Crystal  System  Functional  Shortest bond from adsorbate O to surface Mo [Å]
OH over Mo(110) half covered by a (2×1) O adlayer in threefold hollows  intact molecule, surface coverage 0.89 nm^-2  RPBE  2.13